Formula & System & Method & Remark & Ga 2p XPS binding energy shift vs. the mean over Ga atoms in the defect-free film [eV] \\
\hline
amorphous InGaZnO4 (a-InGaZnO4) & Ga atom (neighbours O at 1.83, 1.83 and 1.88 Å; H at 1.55 Å; nearest metal Zn at 2.90 Å; 1.55 Å from the defect) at an O vacancy holding one H (charge -1; as H on metal; the missing O was bonded to 1 In, 1 Ga and 2 Zn; nearest metals Ga at 2.0 Å, In at 2.1 Å, Zn at 2.3 Å, Zn at 2.4 Å and In at 3.6 Å) & LAK ΔSCF on r2SCAN geometries & not checked against measurements; a learned potential made the glass; it may ionize in a larger cell; metals trap two of the electrons, and in HSE06 such forms are almost never as stable as charge +1; without the cell's charged background, about 0.2 eV higher per unit of positive charge & -0.14 \\